Simulation summary

β-AgVO3 (Cm); HSE06; energy of formation -1.72 eV/atom
Co5FeGa4 (R-3m); r2SCAN; energy of formation -0.20 eV/atom
Au4Cs12K3 (Im-3m); r2SCAN; energy of formation -0.13 eV/atom
Ca2(O2)3 (C2/m); r²SCAN+U+rVV10; energy of formation -1.50 eV/atom